{"compound": "free pair of neutral niobium and antimony atoms", "system": "spin-polarized (unrestricted), lowest state found", "method": "scalar-relativistic PBE0", "remark": "unlike r2SCAN's", "number of excess majority-spin electrons at a distance of 0.4 Å": 0.00, "number of excess majority-spin electrons at a distance of 0.45 Å": 0.00}
{"compound": "the reaction (MeCp)* → cyclo[C(CH2)CHCHCHCH]* + H* on Sc/Si-terminated ScSi(010) (axes c < a < b)", "method": "harmonic transition-state theory on optB88-vdW//rev-vdW-DF2", "remark": "the same calculation in rev-vdW-DF2 missed its lab check on barriers", "log10(k1/s⁻¹), forward step, T = 200 °C": 4.0, "log10(k1/s⁻¹), forward step, T = 300 °C": 5.6, "log10(k1/s⁻¹), forward step, T = 400 °C": 6.7, "base-10 logarithm of the per-site reverse rate constant in s⁻¹ at 300 °C and unit coverages": 3.9}